Formula	Space group	System	Method	Remark	Result
BaZnSn	P6$_3$/mmc	Ga incorporated on the Zn sublattice, sublattice concentration 1/8	PET-OMAD-S (machine-learned potential)	-	substitution energy -0.2 eV
SrAgAl$_2$Si(100)	Imm2	6.3-Å-thick slab	HSE06	doubtful: it includes the strain energy of another functional's geometry	surface energy 1.1 J/m²
Sr$_3$Ga$_3$Si$_2$SbO$_{14}$	P321	-	HSE06	-	theoretical widest gap near the Fermi level 5.515 eV; theoretical gap between filled and empty levels 5.515 eV
SiO$_2$	P1	Nb incorporated on the Si sublattice (site 2 of 4), 12.5% Nb substitution	LDA	-	net spin moment of the cell 1 μB
Pd$_2$Au	I4/mmm	neutral B in an interstitial position, 27-atom supercell	PBEsol	-	density of states within about 0.4 eV of the Fermi level 0.995 states/eV per atom
LiCd2InTe4	I-42m	Si substituting for In, 1 in 4	mBJ	doubtful	net spin moment of the cell 0.498 μB; largest spin moment on one atom 0.077 μB
CaRhGa3	I4mm	neutral Ga-on-Rh antisite, 25-atom cell	rMS-RPBEl	-	density of states within about 0.4 eV of the Fermi level 0.430 states/eV per atom
RaPtBr$_6$	R$\bar{3}$m	-	HSE06	-	density 5.487 g/cm³; mean distance to the nearest neighbour 2.590 Å; lattice constant a 10.64 Å; lattice constant c 8.332 Å; mean distance from Br to its nearest neighbour 2.476 Å